{"compound": "gas-phase oxidative-addition pathway from IrH(PF3)3 + HCl to IrH2Cl(PF3)3", "method": "ωB97X-D3(BJ)", "atomic charge of Ir in the first reactant from Hirshfeld population analysis [e]": -0.23, "r(Cl-H) for the reacting bond of reactant 2 [Å]": 1.28, "Mayer bond order of the reacting Cl-H bond in the second reactant": 0.99, "Hirshfeld (stockholder) charge of chlorine in the second reactant [e]": -0.13}
{"compound": "the gas-phase oxidative addition IrCl(CO)2 + CH3CH2I → Ir(C2H5)ClI(CO)2", "method": "ωB97X-D3(BJ)", "atomic charge of Ir in the first reactant from Hirshfeld population analysis [e]": 0.11, "r(C-I) for the reacting bond of reactant 2 [Å]": 2.13, "Mayer bond order of the reacting C-I bond in the second reactant": 1.03, "Hirshfeld stockholder charge on the C atom where the second reactant reacts [e]": -0.08}